Calculated properties

[DFT-r2SCAN] amorphous InGaO_x (In/Ga = 2/1), O atom (neighbours Ga at 1.83 Å (which has 4 O), Ga at 1.96 Å (6 O), In at 2.16 Å (6 O)), defect-free quenched configuration #2 (remark: not checked against measurements; a learned potential made the glass): initial-state O 1s core-level shift (CLS) from the mean O binding energy in the defect-free film = 0.47 eV
[a mean-field microkinetic model on RPBE//rev-vdW-DF2 (worse than guessing on published processes)] thermal ALD of Rh on Rh(111) from [RhCl(PF3)2]2, then H2, doses: 10 Pa for 2 s then 100 Pa for 10 s, with 5 s purges (remark: this model missed its lab check; unlimited, CVD-like growth from an endless supply of gas): net growth per cycle (GPC) of Rh at 400 °C = 15 atoms/nm²
[r2SCAN+rVV10] β-Si3N4(0001) surface with 6.0 OH groups and 6.0 NH groups per nm², etch step (*N)2(*NH)Si(OH) + H2O(g) → (*N)2Si(OH)2···*NH2 (H2O adding across the Si-N back bond (to *NH), with a neighbouring group of the surface as the proton's relay), A_cell = 1.50 nm² (remark: the surface is metastable, as it has a lower form; charges from the smooth valence density): net Bader charge on the Si atom involved in the reaction at the transition state = 3.14 e, net Bader charge on the N atom involved in the reaction at the transition state = -1.86 e
[rev-vdW-DF2] atomic H adsorbed on Co/Si-terminated CoSi(100) precovered with 12.8 Si per nm², 1.56 nm² cell (remark: this method missed its lab check on clean surfaces; the clean surface's cell may differ in width): change in adsorbate binding energy from the clean surface (positive = weakened, negative = strengthened) = -0.35 eV